| Compound | Symmetry | Method | Onset of opposite-spin states below the top of the valence band [eV] | Width of the fully spin-polarized energy window above the CBM [eV] |
|---|---|---|---|---|
| UAgCsSe3 | Cmcm, orthorhombic | r²SCAN+rVV10 | 0.90 | 0.93 |
| Mo2O2(PO4)(P2O7) | P-1 | r²SCAN+U | 1.20 | 0.02 |